## aluminum (Fm-3m), under (111)[-1-12] shear, all other stress components relaxed
r2SCAN results
remark: past the first instability in r2SCAN
Al–Al distance for the most elongated Al–Al neighbor pair under 17.5% shear strain: 3.020 Å
Al–Al distance for the most elongated Al–Al neighbor pair under 21% shear strain: 3.079 Å
Al–Al distance for the most elongated Al–Al neighbor pair under 22.6% shear strain: 3.107 Å
Al–Al distance for the most elongated Al–Al neighbor pair under 24.5% shear strain: 3.141 Å
Al–Al distance for the most elongated Al–Al neighbor pair under 28% shear strain: 3.206 Å